DFT results

Q: What does DFT (r2SCAN) give for TaF in P4_2/m, #84?
A: The ρ_calc is 10.03 g/cc, the E_hull (compound itself excluded from the hull) is 259 meV/atom, the atomization energy per atom is 6.25 eV per atom and the electronic DOS g(E_F) is 0.33 per eV per atom.

Q: What does r²SCAN+rVV10 give for Sc3InSe4 in Pmm2, #25?
A: The ρ_calc is 5.04 g/cc, the E_hull (compound itself excluded from the hull) is 39 meV/atom, the atomization energy per atom is 4.96 eV per atom and the electronic DOS g(E_F) is 0.33 per eV per atom.

Task: estimate the r²SCAN+rVV10 result for Chevrel-phase Mo3Te4 (without spin polarization).
Answer: ρ_calc 7.40 g/cc, atomization energy per atom 4.29 eV per atom and electronic DOS g(E_F) 0.369 per eV per atom

Task: estimate the DFT (r2SCAN) result for BaTi2As2 in I4/mmm, #139.
Answer: ρ_calc 5.38 g/cc, E_hull (compound itself excluded from the hull) 80 meV/atom, atomization energy per atom 4.50 eV per atom and electronic DOS g(E_F) 0.80 per eV per atom

Q: What does r²SCAN+rVV10 give for CuSc2O4 in P2_1/c, #14?
A: The ρ_calc is 4.68 g/cc, the E_hull (compound itself excluded from the hull) is 48 meV/atom and the atomization energy per atom is 6.40 eV per atom.

Q: What does DFT (r2SCAN) give for RuIrO3 in P-1?
A: The ρ_calc is 10.29 g/cc, the E_hull (compound itself excluded from the hull) is 75 meV/atom, the atomization energy per atom is 5.32 eV per atom and the electronic DOS g(E_F) is 0.37 per eV per atom.

Task: estimate the DFT (r2SCAN) result for SrRu2O4 in P4/mmm.
Answer: ρ_calc 6.15 g/cc, E_hull (compound itself excluded from the hull) 216 meV/atom, atomization energy per atom 5.18 eV per atom and electronic DOS g(E_F) 0.16 per eV per atom

Q: What does r²SCAN+rVV10 give for NaCdAs in Pnma, #62?
A: The ρ_calc is 5.23 g/cc, the E_hull (compound itself excluded from the hull) is -111 meV/atom and the atomization energy per atom is 2.34 eV per atom.

Q: What does DFT (r2SCAN) give for MgSi5 in P-3m1, #164?
A: The ρ_calc is 2.31 g/cc, the E_hull (compound itself excluded from the hull) is 127 meV/atom, the atomization energy per atom is 4.10 eV per atom and the electronic DOS g(E_F) is 0.10 per eV per atom.

Task: estimate the r²SCAN+U result for SrMgHf2O6 in P2_1/m, #11 (without spin polarization).
Answer: ρ_calc 7.22 g/cc

Experiment gives HfO2 (monoclinic, P21/c) a cohesive energy of 7.81 eV per atom (atomization enthalpy at 298 K, thermochemical cycle). Experiment gives HfO2 (tetragonal, P42/nmc) a density of 10.01 g/cm³ (high-temperature phase).
Task: estimate the DFT (r2SCAN) result for HfO2 in Pbcn (no spin).
Answer: ρ_calc 9.51 g/cc and atomization energy per atom 7.79 eV per atom

Task: estimate the DFT (r2SCAN) result for V2GaSn in Fm-3m, #225.
Answer: ρ_calc 7.21 g/cc, E_hull (compound itself excluded from the hull) 144 meV/atom, atomization energy per atom 3.93 eV per atom and electronic DOS g(E_F) 0.48 per eV per atom

Q: What does r²SCAN+rVV10 give for ScSb3S6 in P2_1/m, #11?
A: The ρ_calc is 4.20 g/cc, the E_hull (compound itself excluded from the hull) is 8 meV/atom and the atomization energy per atom is 3.89 eV per atom.

Task: estimate the DFT (r2SCAN) result for Sc3ZrO in Cm.
Answer: ρ_calc 4.19 g/cc, E_hull (compound itself excluded from the hull) 34 meV/atom, atomization energy per atom 5.38 eV per atom and electronic DOS g(E_F) 0.59 per eV per atom

Measurements on FeAl2O4 (spinel, Fd-3m) find a density of 4.28 g/cm³ (298 K, X-ray).
Task: estimate the r²SCAN+U+rVV10 result for FeAl2O4 in I4_1/amd, #141.
Answer: ρ_calc 4.29 g/cc and E_hull (compound itself excluded from the hull) -6 meV/atom

Q: What does r²SCAN+U give for TiRuO4 in P2_1/c, #14?
A: The ρ_calc is 5.59 g/cc and the E_hull (compound itself excluded from the hull) is 40 meV/atom.

Q: What does r²SCAN+U give for Mn4GaGeW2O12 in P-1, #2?
A: The ρ_calc is 7.30 g/cc and the E_hull (compound itself excluded from the hull) is 105 meV/atom.

Q: What does DFT (r2SCAN) give for ZnGeC in P-3, #147?
A: The ρ_calc is 5.00 g/cc, the E_hull (compound itself excluded from the hull) is 63 meV/atom, the atomization energy per atom is 4.26 eV per atom and the electronic DOS g(E_F) is 0.14 per eV per atom.

Q: What does r²SCAN+U+rVV10 give for NaNi3O6 in Cm?
A: The ρ_calc is 4.35 g/cc and the E_hull (compound itself excluded from the hull) is 43 meV/atom.

Q: What does r²SCAN+rVV10 give for Ag2ZnSnS3 in P1?
A: The ρ_calc is 5.52 g/cc, the E_hull (compound itself excluded from the hull) is 65 meV/atom and the atomization energy per atom is 3.40 eV per atom.

Measurements on Tl4SnS3 (tetragonal, P4/ncc) find a density of 7.84 g/cm³.
Task: estimate the r²SCAN+rVV10 result for Tl4SnS3 in Pna21.
Answer: ρ_calc 7.78 g/cc, E_hull (compound itself excluded from the hull) -1 meV/atom and atomization energy per atom 3.21 eV per atom

Task: estimate the r²SCAN+U result for CrNbF6 in I4/mmm.
Answer: ρ_calc 3.13 g/cc and E_hull (compound itself excluded from the hull) 41 meV/atom

Q: What does r²SCAN+U give for Ni2ScNbO6 in P-1, #2?
A: The ρ_calc is 5.41 g/cc and the E_hull (compound itself excluded from the hull) is 28 meV/atom.

Q: What does r²SCAN+rVV10 give for Ti3Cu3Sb4 in R-3m?
A: The ρ_calc is 7.05 g/cc, the E_hull (compound itself excluded from the hull) is 38 meV/atom, the atomization energy per atom is 4.16 eV per atom and the electronic DOS g(E_F) is 0.47 per eV per atom.

Q: What does DFT (r2SCAN) give for MgPtTe2 in C2/m, #12 (without spin polarization)?
A: The ρ_calc is 7.68 g/cc, the atomization energy per atom is 3.58 eV per atom and the electronic DOS g(E_F) is 0.097 per eV per atom.

Q: What does r²SCAN+rVV10 give for Ru2VO7 in P4_2/mmc, #131?
A: The ρ_calc is 5.14 g/cc, the E_hull (compound itself excluded from the hull) is 140 meV/atom, the atomization energy per atom is 5.31 eV per atom and the electronic DOS g(E_F) is 0.35 per eV per atom.

Task: estimate the DFT (r2SCAN) result for TiTaC in Pmn21.
Answer: ρ_calc 9.87 g/cc, atomization energy per atom 7.44 eV per atom and electronic DOS g(E_F) 0.362 per eV per atom

Q: What does DFT (r2SCAN) give for Cr2CoGa in P3m1, #156?
A: The ρ_calc is 7.65 g/cc, the atomization energy per atom is 3.69 eV per atom and the electronic DOS g(E_F) is 0.422 per eV per atom.

Q: What does DFT (r2SCAN) give for BaInNb2N5 in Pna21?
A: The ρ_calc is 5.33 g/cc, the E_hull (compound itself excluded from the hull) is 30 meV/atom and the atomization energy per atom is 5.51 eV per atom.

Q: What does r²SCAN+rVV10 give for K2CuBi in Cmcm?
A: The ρ_calc is 4.39 g/cc, the E_hull (compound itself excluded from the hull) is 84 meV/atom and the atomization energy per atom is 2.42 eV per atom.

Task: estimate the r²SCAN+rVV10 result for K8LiV4Mn3H24 in Pm-3m.
Answer: ρ_calc 2.49 g/cc, E_hull (compound itself excluded from the hull) 46 meV/atom, atomization energy per atom 2.63 eV per atom and electronic DOS g(E_F) 0.11 per eV per atom

Q: What does DFT (r2SCAN) give for ScRe3Fe8Be4 in Pm-3m, #221?
A: The ρ_calc is 9.41 g/cc, the E_hull (compound itself excluded from the hull) is 299 meV/atom, the atomization energy per atom is 4.85 eV per atom and the electronic DOS g(E_F) is 0.43 per eV per atom.